Q: What does LAK on r2SCAN geometries give for an O atom (bonded to 1 In, 1 Ga and 2 Zn at 1.83 to 2.32 Å) in glassy InGaZnO$_4$ (defect-free, melt-quenched sample 4) (remark: such values missed their lab check; a learned potential made the glass)?
A: The ¹⁷O quadrupole coupling C_Q (eQV_zz/h) is -2.56 MHz.